First-principles data

* amorphous HfO2 with 6.7 F per nm², top Hf atom (originally bonded to 5 F and 1 O) carrying 2 Br (the surface has 2 F fewer), 1.19 nm² cell: r2SCAN+rVV10 (remark: a state may be metastable; one patch of a glass that a learned potential made; the surface is metastable, as it has a lower form) net Bader charge on the Hf atom 2.71 e, net Bader charge of all ligands -1.25 e, outward shift of the Hf atom 0.18 Å, shortest Hf–surface bond length 2.00 Å, number of remaining Hf–surface bonds 5
* amorphous form of HfF4, top Hf atom (originally bonded to 6 F) carrying 2 H (the surface has 2 F fewer), 1.39 nm² cell: r2SCAN+rVV10 (remark: one site of one small amorphous model) net Bader charge on the Hf atom 2.72 e, net Bader charge of all ligands -1.13 e, outward shift of the Hf atom -0.21 Å, shortest Hf–surface bond length 2.07 Å, number of remaining Hf–surface bonds 2
* surface-fluorinated monoclinic HfO2(-111) (F coverage: 18.3 atoms/nm²), top Hf atom (originally bonded to already come out onto the surface, 6.3 Å from its site, and has 6 F) carrying 3 OCH3 (the surface has 3 F fewer), in a rebuilt form of the surface, 1.31 nm² cell: r2SCAN+rVV10 (remark: includes a rearrangement of the surface; the surface has many rebuilt forms, and lower ones may exist; the surface is metastable, as it has a lower form) net Bader charge on the Hf atom 2.75 e, net Bader charge of all ligands -1.80 e, outward shift of the Hf atom -1.30 Å, shortest Hf–surface bond length 2.15 Å, number of remaining Hf–surface bonds 2
* HfF4(100) slab with one more HfF4 unit, added Hf atom (originally bonded to 6 F) carrying 2 py (py = pyridine), 1.52 nm² cell: r2SCAN+rVV10 net Bader charge on the Hf atom 2.85 e, net Bader charge of all ligands 0.31 e, outward shift of the Hf atom 0.10 Å, shortest Hf–surface bond length 2.03 Å, number of remaining Hf–surface bonds 4